Crystal	Symmetry	System	Theory	Remark	Smallest-magnitude principal value of the ¹⁷O hyperfine tensor [MHz]	Intermediate-magnitude principal value of the ¹⁷O hyperfine tensor [MHz]	Oxygen-17 hyperfine interaction tensor eigenvalue farthest from zero [MHz]	Core spin-polarisation contribution to A$_{iso}$(¹⁷O) [MHz]
hexagonal La$_{2}$O$_{3}$	-	vanadium-for-La substitution, charge 0, spin 1, about C3v symmetry, nucleus: O with 1 V at 1.91 Å and 3 La at 2.51 to 2.57 Å, 1.91 Å from the atom with the most spin, mean of 3 alike	DFT-HSE06	-	-4.23	6.06	6.62	-0.07
sapphire (Al$_{2}$O$_{3}$)	-	Os-for-Al substitution, charge +2, spin 3/2, about C3 symmetry, nucleus: O with 3 Al at 1.92 to 2.11 Å and 1 Os at 1.96 Å, 1.96 Å from the atom with the most spin, mean of 3 alike	DFT-HSE06	-	-2.55	3.63	-7.39	3.12
low quartz (SiO$_{2}$)	-	Na at an interstitial site paired with an Al-for-Si substitution, charge +1, spin 1/2, about C1 symmetry, nucleus: O with 2 Si at 1.61 to 1.62 Å, 4.97 Å from the atom with the most spin	DFT-HSE06	HSE06, which gave the structure, may spread the hole too far	-1.72	-1.89	-7.53	1.48
anatase TiO$_{2}$	I4$_{1}$/amd	Co-for-Ti substitution, charge +1, spin 1, about Cs symmetry, nucleus: O with 1 Co at 1.77 Å and 2 Ti at 2.01 Å, 1.77 Å from the atom with the most spin	DFT-HSE06	a lower, rearranged state exists	4.76	11.1	-36.0	9.16
m-ZrO$_{2}$	-	In-for-Zr substitution, charge +1, spin 1, about C1 symmetry, nucleus: O with 3 Zr at 2.10 to 2.17 Å and 1 O at 2.32 Å, 5.07 Å from the atom with the most spin	DFT-HSE06	a lower, rearranged state exists	-0.18	0.31	-72.6	20.8
monoclinic HfO$_{2}$	-	Ti-for-Hf substitution paired with a Sc-for-Hf substitution, charge 0, spin 1/2, about C1 symmetry, nucleus: O with 3 Hf at 2.03 to 2.16 Å, 2.85 Å from the atom with the most spin	DFT-HSE06	a lower, rearranged state exists	0.61	0.98	-18.3	5.29
β-Ga$_{2}$O$_{3}$	-	F-for-O substitution paired with a Ca-for-Ga substitution, charge +1, spin 1/2, on the O site with 3 Ga at a mean 1.91 Å and the Ga site with 6 O at a mean 2.00 Å, about C1 symmetry, nucleus: O with 3 Ga at 1.86 to 1.95 Å, 2.78 Å from the atom with the most spin	DFT-HSE06	-	-0.14	0.15	-20.9	5.54
cubic Y$_{2}$O$_{3}$	Ia$\bar{3}$	Zr-for-Y substitution paired with a Hf-for-Y substitution, charge +1, spin 1/2, on the Y site with 6 O at a mean 2.28 Å and the Y site with 6 O at a mean 2.28 Å, about C1 symmetry, nucleus: O with 4 Y at 2.23 to 2.30 Å, 4.45 Å from the atom with the most spin	DFT-HSE06	-	-7.63	-7.85	-17.1	2.01